We ran HSEsol on the (010) surface of UCdO4 (Cmmm) (14.1 Å film) and found that its electron affinity is 4.01 eV.

We ran N12 on Fe₆BGe₂ (#189) and found that its D(E) averaged from about 0.4 eV below to about 0.4 eV above EF is 0.785 states/eV per atom, its spin polarization ratio near the Fermi energy is -50.00 % and its maximum atom-resolved spin moment is 2.187 Bohr magnetons.

We ran AM05 on the Ga(Sn) defect in intermetallic PdAu₂Sn₃ (#167) (with 8.33% gallium) and found that its D(E) averaged from about 0.4 eV below to about 0.4 eV above EF is 0.366 states/eV per atom.

We ran DFT-PBEsol on the Ag(Sr) defect (8-fold site) in β-strontium orthosilicate (#14) (1 in every 8 substituted) and found that its substitution energy is 7.53 eV.

We ran PET-MAD-S 1.6 (machine-learned potential) on vanadium molybdenum phosphide (VMoP₂) (#164) and found that its softest optical mode frequency at q = 0 (negative if unstable) is 214.8 cm^-1.

When the Zr(Ti) defect in intermetallic TiRuAl₅ (#123) (1 in every 4 substituted) is calculated with r2SCAN-L (remark: doubtful: it includes the strain energy of another functional's geometry), the substitution energy is -0.47 eV.

When the O(N) defect (5-fold site) in K₂BC₃N₃ (#43) (1 in every 12 substituted) is calculated with DFT-r2SCAN, the calculated E_LUMO − E_HOMO is 1.490 eV.

We ran DFT (LDA) on the Ga(Pb) defect in intermetallic CsKCdPb (#40) (1 in every 8 substituted) and found that its calculated E_LUMO − E_HOMO is 0.000 eV.

We ran mBEEF on the (100) surface plane of calcium ruthenium boride (CaRuB) (#129) (t_film = 9.9 Å) and found that its calculated VBM–CBM gap is 0.00 eV.

When the intermetallic Hf₂NiCu₃Al₂(112̄0) surface (#156) (t_film = 10.4 Å) is calculated with DFT-PBEsol, the vacuum work function is 4.56 eV.

We ran DFT-PBEsol on a neutral Sn-on-Ni antisite in NiSn2 (Fm-3m) (24-atom cell, Sn-rich) (remark: doubtful) and found that its formation enthalpy is 2.07 eV.

When a sheet of CoAsO4 (C2/m) (4 layers) is calculated with TASK, the calculated VBM–CBM gap is 1.86 eV.

When Al substituting for Ni in Ni3Si (Pm-3m) (1 in 24) is calculated with PET-OMat-S (machine-learned potential), the substitution energy is -0.40 eV.

When the Mn(Cu) defect in intermetallic SrAgCu (#119) (1 in every 10 substituted) is calculated with DFT-r2SCAN, the length of lattice vector a is 4.354 Å, the c is 15.82 Å, the average nearest-neighbor distance at the 3-coordinate dopant site is 2.569 Å and the volumetric strain based on volume per atom is 1.314 %.

When the intermetallic Fe₈Sn(001) surface (#139) (t_film = 5.3 Å) is calculated with DFT-PBEsol, the net magnetization is 2.25 μB/atom.

We ran DFT-PBEsol on a neutral Ti vacancy (next to 6 N) in Ti2Nb4CN5 (P1) (36-atom cell) and found that its D(E) averaged from about 0.4 eV below to about 0.4 eV above EF is 0.400 states/eV per atom.

We ran DFT-r2SCAN on the intermetallic Mg₈In₃(100) surface (#12) (t_film = 4.8 Å) (remark: doubtful) and found that its D(E) averaged from about 0.2 eV below to about 0.2 eV above EF is 0.431 states/eV per atom.

When Pd5CuIn2 (Pbam) is calculated with r2SCAN+SOC, the D(E) averaged from about 0.4 eV below to about 0.4 eV above EF is 0.349 states/eV per atom.

When the Co(Ag) defect in silver manganese tin sulfide (Ag₂MnSnS₄) (#121) (1 in every 8 substituted) is calculated with N12 (remark: doubtful: it includes the strain energy of another functional's geometry), the substitution energy is 0.64 eV.

When the ordered Mg₀.₄Zn₀.₆S₀.₄Te₀.₆(112̄0) surface (#160) (t_film = 6.3 Å) is calculated with DFT-HSE06, the average nearest-neighbour interatomic distance is 2.450 Å, the distance between the top and bottom atomic planes of the slab is 4.978 Å and the shortest interatomic contact is 2.260 Å.

When the intermetallic Ag₈In(001) surface (#139) (t_film = 6.2 Å) is calculated with DFT-r2SCAN, the vacuum work function is 4.23 eV.

When copper iridium sulfide (CuIrS₂) (#12) is calculated with DFT-PBEsol, the volume is 16.3 Å³ per atom.

When a 2D sheet of titanium dibromide (TiBr₂) is calculated with HISS, the calculated width of the largest electronic gap close to EF is 0.703 eV and the calculated E_LUMO − E_HOMO is 0.703 eV.

We ran DFT-PBEsol on the In(Sn) defect in intermetallic Ag₂CuSn (#59) (with 25% indium) and found that its D(E) averaged from about 0.4 eV below to about 0.4 eV above EF is 0.281 states/eV per atom.